anatase TiO2, chromium substitutional on titanium (Cr_Ti), charge 0, spin 1, about C2v symmetry, nucleus: Ti with 6 O at 1.86 to 2.04 Å, 3.02 Å from the atom with the most spin, mean of 2 alike; DD-PBE0 on HSE06 geometries (remark: hardly checked against measurements for such a metal); ⁴⁷Ti isotropic hyperfine coupling constant: -3.19 MHz; axial component of the ⁴⁷Ti hyperfine tensor, (A∥ − a_iso)/2: -0.32 MHz